First-principles data

a-InGaZnO4, O atom (bonded to 1 In and 3 Zn; 3.80 Å from the defect) at an O vacancy (charge 0; the missing O was bonded to 3 In and 1 Ga; nearest metals In at 1.8 Å, In at 2.0 Å, In at 2.2 Å, Ga at 2.4 Å and Ga at 3.3 Å)
functional: LAK on r²SCAN geometries
remark: such values missed their lab check; a learned potential made the glass; the sign means little, as η is near 1
nuclear quadrupole coupling constant C_Q of ¹⁷O: 1.28 MHz